Calculated properties

- CrSbCl in P3m1: r²SCAN+rVV10 (remark: not the ground state) N(E) within ~0.2 eV of EF 0.481 states/eV per atom, mean Fermi speed 3.328 10⁵ m/s, spin polarization P close to the Fermi level 58.64 %, maximum local spin moment 3.670 Bohr magnetons
- ZnAg3 in Cmmm: DFT-LDA N(E) within ~0.2 eV of EF 0.234 states/eV per atom, mean Fermi speed 11.29 10⁵ m/s, VRH shear modulus G 34.74 GPa, isotropic Young's modulus in the Voigt–Reuss–Hill (VRH) scheme 95.97 GPa, νH 0.381, longitudinal sound velocity vl (polycrystalline) 4.158 km s⁻¹
- InGaNSb in Pmc21, uniaxial ε_[001] = +2%, ε⊥ = 0: DFT (PBEsol) N(E) within ~0.2 eV of EF 0.136 states/eV per atom, E_strained − E_unstrained 3.924 meV per atom, longitudinal stress in uniaxial tension (+) or compression (−) 2.943 GPa
- RuCoNiGe6 in Imm2, on the lattice of RuCoNiSi6: DFT (PBE) N(E) within ~0.2 eV of EF 0.351 states/eV per atom
- Ti2CN in P4/mmm, (100) plane strained biaxially by +1.5%: WC N(E) within ~0.2 eV of EF 0.328 states/eV per atom, mean Fermi speed 5.820 10⁵ m/s
- hexagonal close-packed Ta: RPBE N(E) within ~0.2 eV of EF 1.328 states/eV per atom, mean Fermi speed 4.732 10⁵ m/s
- AgCuNiBi in F-43m, on the lattice of AgCuNiSn: WC N(E) within ~0.2 eV of EF 0.341 states/eV per atom, mean Fermi speed 6.407 10⁵ m/s, maximum local spin moment 0.000 Bohr magnetons
- Pt2PdNiGe4 in Pm, at 3 GPa: optB88-vdW N(E) within ~0.2 eV of EF 0.304 states/eV per atom
- Be2Ta in Fd-3m, at 9 GPa: PW91 N(E) within ~0.2 eV of EF 0.653 states/eV per atom
- Pt4GeSi3 in R3m: DFT (PBE) N(E) within ~0.2 eV of EF 0.226 states/eV per atom
- InGaTiAs3 in P3m1: DFT (PBE) N(E) within ~0.2 eV of EF 0.506 states/eV per atom, spin polarization P close to the Fermi level 80.28 %, maximum local spin moment 0.753 Bohr magnetons
- HfZrSi2 in P21/m, (001) plane strained biaxially by +0.5%: WC N(E) within ~0.2 eV of EF 0.236 states/eV per atom, E_strained − E_unstrained 0.764 meV per atom, direction-averaged in-plane stress σip (positive for tension) 1.430 GPa